formula	symmetry	case	method	average volume per atom [Å³/atom]
Na2LiInBr2Cl4	P1	-0.8% uniaxial strain along [100]	PET-OMat-S (machine-learned potential)	27.8
orthorhombic C4CuN4Ni	Cmcm	-	r2SCAN+D3(BJ)	14.6